Compound & Space group & Case & Theory & Remark & Result \\
\hline
PbCdSeTe (11-20) surface & No. 160 & film 6.4 angstroms in thickness & r2SCAN meta-GGA & - & mean distance to the closest neighbouring atom 2.760 Å; slab thickness d between the centres of the outermost atoms 5.275 Å; minimum nearest-neighbour distance 2.630 Å \\
ScAlO$_3$ perovskite (001) surface & No. 62 & film 5.0 angstroms in thickness & MS2 & doubtful: it includes the strain energy of another functional's geometry & surface energy per unit area 1.84 J/m2 \\
CuAlH$_4$ (100) surface & No. 65 & film 11.8 angstroms in thickness & WC & - & electronic DOS in a window of about ±0.2 eV centered on the Fermi energy 0.055 states/eV per atom \\
ordered Al$_{0.75}$Ga$_{0.25}$As$_{0.75}$Sb$_{0.25}$ & No. 6 & - & rSCAN & doubtful & harmonic average of the effective mass of holes over crystal directions 0.344 m₀ \\
Mn$_6$CuAlC$_2$ & No. 123 & Ti at the Mn position (TiMn) (site 1 of 3), substituted fraction x = 1/24 & DFT (PBEsol) & - & electronic DOS in a window of about ±0.4 eV centered on the Fermi energy 0.858 states/eV per atom; spin polarization around the Fermi energy -11.60 %; M$_{tot}$ per cell 36.42 μ_B; maximum atom-resolved spin moment 2.381 μ_B \\
ordered YSc$_{0.5}$Ga$_{0.5}$N$_2$ (11-20) surface & No. 160 & film 4.9 angstroms in thickness & DFT (PBEsol) & - & surface energy per unit area 2.36 J/m2 \\
TiSnSe4 & P-3m1 & neutral Ti vacancy, 24-atom cell, from the pure elements & PBE+D3(BJ) & - & formation energy E$_f$ 5.02 eV \\
Ta$_2$O$_5$ (110) surface & No. 65 & film 11.1 angstroms in thickness & optB88-vdW & - & surface energy per unit area 0.87 J/m2 \\